With PBE, we obtain for Se (C2/m, #12) (at 4 GPa) (remark: doubtful: it includes the strain energy of another functional's geometry) an enthalpy difference with respect to the P3221 structure of 79.00 meV per atom.